First-principles data

| Formula | Space group | System | Theory | Remark | Result | experiment |
|---|---|---|---|---|---|---|
| InF3 | R-3c, no. 167 | - | HSE06@PBE | - | computed widest gap in the density of states around E_F 6.056 eV; computed E_LUMO − E_HOMO 6.056 eV | band gap 8.2 eV |
| CdZnPF | P-6m2, no. 187 | Se_{P} defect, 1 in every 8 substituted | DFT (PBE) | - | density of states N(E) averaged over approximately E_F ± 0.4 eV 0.046 states/eV per atom | - |
| ordered Al0.5In0.5N | P4/mmm, no. 123 | - | HSE06@PBE | - | computed direct band gap 3.593 eV | Al0.5In0.5N (alloy, wurtzite, P63mc): optical gap 2.56 eV (film, sputtered on sapphire, degenerate n-type 10^20-10^21 cm-3, Burstein-Moss shifted) |
| NbMo(010) surface | Cmmm, no. 65 | film thickness 9.1 Å | DFT (LDA) | doubtful: it includes the strain energy of another functional's geometry | E_surf 2.84 J m-2 | - |
| Cs2HfI6 | Fm-3m, no. 225 | V_{Cs}⁰ defect, supercell of 36 atoms | revPBE | - | largest atomic spin magnetic moment 0.041 μB | - |
| Si3CGe2(11-20) surface | P3m1, no. 156 | film thickness 3.6 Å | DFT (PBEsol) | - | ionization energy 4.94 eV | - |
| Al3Sn | I4/mmm, no. 139 | V_{Al}⁰ defect (site 2 of 2), 32-atom supercell, Al-rich conditions | LAK | doubtful: it includes the strain energy of another functional's geometry | defect formation enthalpy ΔH_f -0.16 eV | - |
| zinc-blende GeC | F-43m | - | DFT (LDA) | - | volume per atom 11.6 Å³/atom | - |